formula; space group; functional; Debye temperature from elastic constants [K]
WMoSi4; Cmme; GGA-PBEsol; 676.5